Calculated properties

When the (110) surface of tetragonal WSi2 [I4/mmm] is calculated with RPBE, the adsorption energy of whole H2 in RPBE is -0.47 eV.